Calculated properties

With r2SCAN+rVV10, we obtain for arsenic telluride (P-3c1) a net magnetization of 0.00 μB per atom. With r2SCAN, we obtain for HfCuTe2 (P3m1) a net magnetization of 0.00 μB per atom. With r2SCAN, we obtain for Y3Ge2Si (Cmcm) a net magnetization of 0.00 μB per atom. Calculations on HgBe7Po6Te2 (C2) with r2SCAN yield a net magnetization of 0.00 μB per atom. With r2SCAN+rVV10, we obtain for Ge2Si3 (P41212) a net magnetization of 0.00 μB per atom. Calculations on L12 uranium trialuminide with r2SCAN yield a net magnetization of 0.00 μB per atom. With r2SCAN0, we obtain for CrCa16Cs15I16Br32 (Fmm2) (remark: the magnetic order is undecided) a net magnetization of 0.06 μB per atom. Calculations on Bi4Ge2Te5 (R-3m) with r2SCAN+D4 yield a net magnetization of 0.00 μB per atom. Calculations on Co3NiLi5Si3O12 (Pc) with r2SCAN+U yield a net magnetization of 0.00 μB per atom. With r2SCAN+D4, we obtain for VRa2O2N2H (Pnma) a net magnetization of 0.00 μB per atom. Calculations on NbPS (Immm) with r2SCAN yield a net magnetization of 0.00 μB per atom. Calculations on ZnZr6N (P-1) with r2SCAN yield a net magnetization of 0.00 μB per atom. Calculations on Zn2CdI5 (C2/m) with r2SCAN+rVV10 yield a net magnetization of 0.00 μB per atom. Calculations on SbS (C2/c) with r2SCAN+rVV10 yield a net magnetization of 0.00 μB per atom. Calculations on B5C2N5 (Cm) with r2SCAN yield a net magnetization of 0.00 μB per atom. Calculations on Hf2MgLiB5 (P-3m1) with r2SCAN yield a net magnetization of 0.00 μB per atom.